Calculations on the aqueous cleavage of the Si-Cl bond of SiCl2(OH)-Cl by OH⁻ (3 further explicit waters, etchant at 1 mol/L, associative path) with r2SCAN-D4/SMD//B3LYP-D4 (remark: this method missed its lab check; the change with temperature is unreliable) yield a log10 of the Eyring rate per bond in s⁻¹ (80 °C, 1 mol/L of etchant) of 2.4.
With r2SCAN-D4/SMD//B3LYP-D4 with no outer waters, we obtain for the aqueous conversion of [Bi(C3H4N2)(H2O)7]³⁺ (dodecahedral, singlet, ligand bound by 1 ring N, protonated at ring N) to [Bi(C3H4N2)(H2O)6]³⁺ (pentagonal bipyramidal, singlet, ligand bound by 1 ring N, protonated at ring N) (balanced by liquid water; ligand, in any protonation state: imidazole) (remark: not checked against measurements) a standard Gibbs energy change at 25 °C of 9.3 kJ/mol.
With harmonic transition-state theory on RPBE//rev-vdW-DF2, we obtain for the reaction CH3CH* + O* → CH3C* + OH* on Ru(0001) a log10 of the forward rate constant in s⁻¹ (200 °C, per site at unit coverages) of -1.8, a log10 of the forward rate constant in s⁻¹ (300 °C, per site at unit coverages) of 0.9, a log10 of the forward rate constant in s⁻¹ (400 °C, per site at unit coverages) of 2.8 and a log10 of the backward rate constant in s⁻¹ (300 °C, per site at unit coverages) of 0.2.
With PBEsol Born charges, we obtain for the cell's unreacted O-H bonds (1, held in place) around the step O-H* + MoO2Cl2 → O-MoO2Cl* + HCl on Ge(100)-(2×1), with one OH and one H on each dimer, and every OH on the same side of the row (1.3 nm² cell) (remark: not checked against measurements; the product may have lower forms; rough, from few k-points) a summed infrared intensity of their stretches (after the step, field normal to the surface) of 5 km/mol.
Calculations on the isolated neutral Nb–Sn diatomic system (lowest-energy electronic solution found, head-on encounter, energy as ECM) with scalar-relativistic LDA (remark: not checked against measurements) yield a distance of closest approach (at 1000 eV) of 0.699 Å and a distance of closest approach (at 3000 eV) of 0.4967 Å.
Calculations on a single Ru atom adsorbed at the B step edge (triangular microfacet) of Rh(111) with transition-state theory on RPBE with PBEsol's prefactor (remark: the same calculation in r2SCAN+rVV10 missed its lab check on barriers; the adatom is metastable, as it's lower once it enters or rearranges the surface; functionals disagree on its spin; the prefactor is assumed, and may be tenfold off; only a scale, as the barrier is under 3 kT) yield a rate per path of descending the step by exchange (25 °C) of 1.4e+11 s⁻¹, a rate per path of descending the step by exchange (100 °C) of 2.6e+11 s⁻¹, a rate per path of descending the step by exchange (250 °C) of 5e+11 s⁻¹ and a rate per path of descending the step by exchange (400 °C) of 7.2e+11 s⁻¹.
With r²SCAN, we obtain for an extra Na atom in porous organosilicate glass (SiCOH) with two methyl groups to three Si (charge +1, mean over cells' lowest sites) (remark: this method missed its lab check; the glass is a bond-switching model) a distance from Na to its nearest atom of 2.34 Å.
With r2SCAN+rVV10//rev-vdW-DF2, we obtain for atomic Cu adsorbed on Al-terminated θ-CuAl2(001) precovered with 5.5 Cl per nm² (1.46 nm² of surface per periodic cell) (remark: the same calculation in rev-vdW-DF2 missed its lab check on clean surfaces; the surface itself rearranges; an adsorbed atom has sunk below the surface) a formation energy (against Cu(s)) of 0.05 eV and a change in adsorption energy from the clean surface (positive if weaker) of -0.35 eV.
With PBE0-D3(BJ) on a saddle from the learned potential OrbMol-v2, we obtain for the gas-phase abstraction GeCl2 + CH3 → GeCl + CH3Cl (remark: not checked against measurements; DFT didn't confirm this saddle) a transition-state electronic energy relative to the separated reactants (doublet path) of 63.9 kJ/mol.
Calculations on an O atom (bonded to 1 In, 1 Ga and 1 Zn; 2.69 Å from the defect) at interstitial H (charge +1; as a hydroxyl; nearest metals In at 2.5 Å, In at 2.6 Å, In at 2.7 Å, Zn at 2.9 Å and Ga at 3.2 Å) in amorphous InGaZnO4 of low density (4.75 g/cm³) with r²SCAN (remark: such values missed their lab check; a learned potential made the glass) yield a quadrupole coupling C_Q of ¹⁷O of 5.52 MHz and a field-gradient asymmetry η of 0.14.
Calculations on Si2Cl6 adsorbed on dried amorphous SiO2, with strained, exposed Si and 1.4 free OH per nm² (coverage 0.69 per nm², reacted: split into Si2Cl5 (on O) and Cl (on Si), 1 Si-Cl bond opened) with r2SCAN+rVV10 (remark: this method missed its lab check; one small patch, and a learned potential made the glass; the surface is metastable, as it has a lower form; other products may be lower) yield a reactive adsorption energy from the gas (negative if exothermic) of -3.28 eV.
Calculations on dissociative electron capture by gaseous SnHBr3 to give SnHBr2 + Br⁻ with r2SCAN-D4//ωB97X-D3(BJ) (remark: not checked against measurements) yield a thermochemical threshold energy at 0 K of -0.22 eV.
With rev-vdW-DF2, we obtain for C2H2* on Ni/Si-terminated NiSi(111) (remark: this method missed its lab check) an adsorption energy (negative if bound) of -2.81 eV and a formation energy (against CH4(g) and H2(g)) of 1.69 eV.
With RPBE ΔSCF on r2SCAN+rVV10 geometries, we obtain for a Ni atom (in C3NiO3; bonded to 3 C, and to 2 Ni and Al of the surface) of reacted Ni(CO)4 (split into C3NiO3 (on Al and Ni) and CO (on Ni)) on clean NiAl(110) surface (surface concentration Γ = 1.08 nm⁻²) (remark: its lab check passed, but had no case like this; other products may be lower; less sure for a transition metal in a compound) a core-level Ni 2p3/2 binding energy (from the Fermi level, calibrated to one measured line) of 853.76 eV and a core-level Ni 2p3/2 binding-energy shift (relative to the substrate's own line) of 0.89 eV.
Calculations on the reaction Si-CH3 + HCl → Si-Cl + CH4 of one molecule with one Si-CH3 bond in Si36N22C28H54 model of a-SiCN:H at 39 at% H (single typical site: bond length 1.87 Å, Si under attack with 1 H and 3 C neighbors, departing C with 3 H and 1 Si neighbors at 105°, 113° and 114° to the bond) with r2SCAN+rVV10 (remark: not checked against measurements; the glass is a bond-switching model) yield an energy of the molecule beside the bond before it reacts (relative to the free gas and the empty glass) of -0.61 eV.
Calculations on the gas-phase protolysis NbF5 + HCOOH → Nb(HCOO)F4 + HF with transition-state theory with Eckart tunneling on ωB97M-V//ωB97X-D3(BJ) (remark: this method missed its lab check on rates; overstated, as the saddle lies below the reactants) yield a log10 of the rate constant in cm³ molecule⁻¹ s⁻¹ (100 °C, high-pressure limit) of -14.8, a log10 of the rate constant in cm³ molecule⁻¹ s⁻¹ (200 °C, high-pressure limit) of -14.7, a log10 of the rate constant in cm³ molecule⁻¹ s⁻¹ (300 °C, high-pressure limit) of -14.7 and a log10 of the rate constant in cm³ molecule⁻¹ s⁻¹ (400 °C, high-pressure limit) of -14.6.